Crystal & System & Theory & Remark & Result \\
\hline
solid In(C4H10NO)(Me)2 (C4H10NO has SMILES CNCCC[O-]) & molecular crystal, space group P21, 2 formula units per primitive cell, hypothetical packing copied from the Ga analogue & rev-vdW-DF2 & the real compound may be bridged, and far less volatile & mean In–O bond distance 2.124 Å; mean In–C bond distance 2.180 Å; mean In–N bond distance 2.292 Å; shortest intermolecular oxygen–hydrogen contact distance 1.72 Å; shortest intermolecular oxygen–nitrogen contact distance 2.77 Å; shortest intermolecular carbon–hydrogen contact distance 2.58 Å \\
silicon oxycarbide (amorphous, 9 at% C, 0 at% H, model formula Si42C10O64) & reaction Si-O + H2O → Si-OH + H-O of one molecule with one Si-O bond, lowest value found among bonds of this type & r2SCAN on r2SCAN+rVV10 geometries & the same calculation in r2SCAN+rVV10 missed its lab check on reaction energies; the glass is a bond-switching model & reaction energy relative to the gas-phase molecule and the pristine glass (negative = exothermic) -1.48 eV \\
wurtzite GaN with Y on 33.3% of the cation sites & (0001) film at +2% biaxial strain, one quasi-random Ga32Y16N48 cell & DFT-LDA & not checked against measurements & open-circuit LA velocity along c, v_L^D 6.43 km/s \\
cation-deficient wurtzite AlN with 2.08% of cation sites vacant to compensate Si on 6.25% of cation sites & (0001) film, 0% epitaxial strain, one Al44Si3N48 SQS supercell & DFT (PBEsol) & not checked against measurements & open-circuit LA velocity along c, v_L^D 10.71 km/s \\
rutile-structured TiO2 with 1 nitrogen substituted for oxygen and 1 interstitially incorporated hydrogen per 8 formula units & lowest-energy configuration found, relaxed to zero stress, space group Cm, parent rutile axes with a ≤ b & DFT (PBEsol) & the same calculation in r2SCAN+rVV10 missed its lab check; the cell is polar, so this may be a frozen ferroelectric's response; its symmetry isn't settled; undoped rutile TiO2 comes out much too soft & soft-mode frequency (E ∥ a) 75 1/cm; soft-mode frequency ω_s in the b direction 105 1/cm; soft TO mode frequency for E ∥ c 8 1/cm; proportion of the ionic dielectric response along a arising from the soft phonon 0.10; fraction of the b-axis ionic permittivity due to the soft mode 0.16; soft-mode share of the c-axis lattice permittivity 0.58 \\
gaseous SiHI2 & name: diiodosilyl radical & ωB97M-V//ωB97X-D3(BJ) & - & change in cation energy upon geometry optimization from the neutral structure -0.88 eV; anion energy change on optimisation from the neutral molecule's geometry -0.90 eV \\
(0001) surface of β-Si3N4 covered by 6.0 NH2 and 6.0 NH per nm² & reaction N-H* + ZrCl4 → N-ZrCl3* + HCl (first ligand exchange), A = 1.50 nm² per surface cell & transition-state theory on RPBE//r2SCAN+rVV10 & r2SCAN+rVV10 missed its lab check on barriers; a higher saddle may lie on the way; the products lie above the transition state & log10(rate/s⁻¹) per free site from the gas at 1 Torr, 300 °C -9.0; log10(rate/s⁻¹) per free site from the gas at 1 Torr, 400 °C -7.5 \\
gas-phase reaction RhH(CO)4 → RhH(CO)3 + CO & - & r2SCAN-D4//PBE0-D3(BJ) & not checked against measurements & Δ_rH(298 K) 99.5 kJ mol⁻¹ \\
a-SiCN:H with 39 at.% H (modeled as Si36N22C28H54) & reaction Si-CH3 + HF → Si-F + CH4 of one molecule with one Si-CH3 bond, for one 1.85 Å Si–C bond selected for low product energy, attacked Si coordinated by 2 N and 2 C, leaving C by 3 H and 1 Si, at 108°, 110° and 114° to the breaking bond & PBE0-D3(BJ) on r2SCAN+rVV10 geometries & the glass is a bond-switching model; the highest of 2 saddles & theoretical transition-state band gap at Γ 5.48 eV \\
gas-phase dissociative ionization e⁻ + HMe-amd → CH3NHCNCH3 + CH3⁺ + 2 e⁻ & parent molecule: N,N'-dimethylacetamidine & PBE0-D3(BJ)//ωB97X-D3(BJ) & - & thermochemical threshold at 0 K 13.69 eV \\
interstitial O in the subsurface of Co/Si-terminated CoSi(100) & 1.3 oxygen atoms per nm², in the most stable of the sites lying up to 2.15 Å under the surface & rev-vdW-DF2 & - & O z-coordinate relative to the top atoms of the clean slab (positive towards vacuum) -1.44 Å; d_min(O–Si) 1.78 Å; d_min(O–Co) 1.90 Å; Bader charge of the oxygen atom -1.47 e \\
Si0.5Ge0.5(100)-(2×1), with one H on each dimer atom, then modified (H replaced by F: 1.6 per nm²) & recoil ejection of SiF from the surface, 7.469 eV center-of-mass recoil of SiF along the outward normal, with its Si atom 1.53 Å below the highest atom and 3 Si-Ge bonds to the substrate, cell area 1.22 nm², T = 0 K, one trajectory & r2SCAN molecular dynamics & - & attractive force drawing SiF back to the surface after 10.3 fs 3.42 eV/Å; attractive force drawing SiF back to the surface after 20.8 fs 4.24 eV/Å; attractive force drawing SiF back to the surface after 32.8 fs 2.07 eV/Å; attractive force drawing SiF back to the surface after 49.3 fs 0.95 eV/Å; attractive force drawing SiF back to the surface after 65.8 fs 1.10 eV/Å; attractive force drawing SiF back to the surface after 86.8 fs 0.92 eV/Å \\